First-principles data

## perovskite samarium scandate
DD-r2SCANH results
remark: 4f levels left out
excess of the least direct gap over the band gap by DD-r2SCANH: 0.00 eV

## WC-type molybdenum monocarbide
r²SCAN results
density: 8.66 g/cm³
energy above competing phases: -58 meV/atom
cohesive energy: 6.77 eV/atom
states at Fermi level: 0.19 per eV per atom
expt.: density = 8.7 g/cm³ (γ, hexagonal)

## Ag2GaAlTe4 [I-42m], temperature: 300
r2SCAN+rVV10 results
lattice thermal conductivity along c at 300 K by the Boltzmann equation in r2SCAN: 1.19 W/(m K)

## monoclinic AlGa₃ [No. 8]
r²SCAN results
root-mean-square Fermi velocity: 10.66 10⁵ m/s
plasma frequency along a: 2.13 eV
plasma frequency along b: 6.45 eV
plasma frequency along c: 3.91 eV

## chrisstanleyite (Pd₃Ag₂Se₄), temperature: 300
HSE results
remark: k-mesh untested
lattice thermal conductivity in its best direction at 300 K by the Boltzmann equation in HSE06: 1.47 W/(m K)
mean lattice thermal conductivity with one isotope of each element at 300 K by the Boltzmann equation in HSE06: 1.30 W/(m K)
lattice thermal conductivity along a at 300 K by the Boltzmann equation in HSE06: 1.26 W/(m K)
lattice thermal conductivity along b at 300 K by the Boltzmann equation in HSE06: 1.20 W/(m K)
lattice thermal conductivity along c at 300 K by the Boltzmann equation in HSE06: 1.47 W/(m K)

## ZrB2 [I41/amd]
phonons alone in r2SCAN, at 300 K results
mean free path of electrons at 300 K in r2SCAN: 110.1 nm

## orthorhombic CdRb₂GeTe₄ [No. 70]
r2SCAN+rVV10 results
shear modulus: 6 GPa
Young's modulus: 17 GPa

## K3TeSe2Cl [Amm2], (010) surface
r2SCAN+rVV10 results
surface energy: 0.28 J/m²

## Rh3GaBi2 [P-62m], spin-orbit: if heavy
the Boltzmann equation for a metal (on r2SCAN's electron-phonon coupling, with PBEsol's spin-orbit correction) results
phonon-limited resistivity at 300 K in r2SCAN, with any correction for spin-orbit coupling: 26.78 μΩ cm
phonon-limited resistivity at 300 K along the best direction in r2SCAN, with any correction for spin-orbit coupling: 10.37 μΩ cm
ratio of the highest to the lowest resistivity by direction in r2SCAN, with any correction for spin-orbit coupling: 12.34
mean free path of electrons at 300 K in r2SCAN, with any correction for spin-orbit coupling: 5.3 nm
Drude lifetime of the electrons at 300 K in r2SCAN, with any correction for spin-orbit coupling: 8.7 fs
resistivity at 300 K of a square wire 8 nm wide in r2SCAN, with any correction for spin-orbit coupling: 12.3 μΩ cm

## (010) monoclinic AlCdCaKS₄ surface [No. 7]
r²SCAN results
surface energy: 0.44 J/m²

## orthorhombic RuRaO₄ [No. 62]
r²SCAN results
energy of formation: -1.77 eV per atom

## trigonal Bi₂AsTe₂SI₃ [No. 156]
HSE results
calculated band gap: 1.16 eV